First-principles data

Ra2Na3AgSi2S8 (P2) / PET-MAD-S 1.6 (machine-learned potential) / G_Hill: 16.45 GPa / isotropic Young's modulus in the Voigt–Reuss–Hill (VRH) scheme: 43.25 GPa / maximum phonon frequency at Γ (simulation cell): 500.9 cm-1 / Poisson's ratio (Voigt–Reuss–Hill average): 0.315 / polycrystalline longitudinal elastic wave velocity v_l: 3.963 km/s / shear sound speed (polycrystalline): 2.062 km/s
Mo-Ru compound MoRu7 (P-6m2) / PET-MAD-S 1.6 (machine-learned potential) / G_Hill: 117.6 GPa / isotropic Young's modulus in the Voigt–Reuss–Hill (VRH) scheme: 304.5 GPa / C11: 402.7 GPa / C12: 176.0 GPa / C13: 144.9 GPa / C33: 495.0 GPa
Cs2OsO2F4 (C2/m) / PBEsol / G_Hill: 10.27 GPa / isotropic Young's modulus in the Voigt–Reuss–Hill (VRH) scheme: 26.66 GPa / Poisson's ratio (Voigt–Reuss–Hill average): 0.298 / polycrystalline longitudinal elastic wave velocity v_l: 2.525 km/s / shear sound speed (polycrystalline): 1.354 km/s
scheelite-type strontium tungstate / PET-OMat-S (machine-learned potential) / G_Hill: 27.47 GPa / isotropic Young's modulus in the Voigt–Reuss–Hill (VRH) scheme: 71.85 GPa / C11: 106.3 GPa / C12: 55.60 GPa / C13: 37.51 GPa / C33: 91.65 GPa
Y2LuSc3Pd6 (Immm) / PET-OMAD-S (machine-learned potential) / G_Hill: 27.21 GPa / isotropic Young's modulus in the Voigt–Reuss–Hill (VRH) scheme: 75.00 GPa / maximum phonon frequency at Γ (simulation cell): 215.7 cm-1 / mixing energy relative to YScPd2 and LuScPd2 in the Fm-3m structure: 2.988 meV atom⁻¹ / Poisson's ratio (Voigt–Reuss–Hill average): 0.378 / polycrystalline longitudinal elastic wave velocity v_l: 4.106 km/s
Ni-Al-Zn-Ga compound Ni3Al2ZnGa (C2/m) / MACE-MPA-0 (machine-learned potential) / G_Hill: 54.10 GPa / isotropic Young's modulus in the Voigt–Reuss–Hill (VRH) scheme: 142.8 GPa / maximum phonon frequency at Γ (simulation cell): 349.7 cm-1 / mixing energy relative to Ni3Zn3Ga and Ni3Al3Ga in the R-3m structure: -1.812 meV atom⁻¹ / Poisson's ratio (Voigt–Reuss–Hill average): 0.320 / polycrystalline longitudinal elastic wave velocity v_l: 5.649 km/s
ThNAt (P4/nmm) / PET-MAD-S 1.6+D3(BJ) (machine-learned potential) / G_Hill: 25.92 GPa / isotropic Young's modulus in the Voigt–Reuss–Hill (VRH) scheme: 62.28 GPa / C11: 125.8 GPa / C12: 23.17 GPa / C13: 12.49 GPa / C33: 32.01 GPa
ordered AuAl0.5Ga0.5S2 (I222) / PET-OMat-S+D3(BJ) (machine-learned potential) / G_Hill: 16.94 GPa / isotropic Young's modulus in the Voigt–Reuss–Hill (VRH) scheme: 43.08 GPa / maximum phonon frequency at Γ (simulation cell): 456.7 cm-1 / mixing energy relative to AuAlS2 and AuGaS2 in the Ibam structure: 1.866 meV atom⁻¹ / Poisson's ratio (Voigt–Reuss–Hill average): 0.271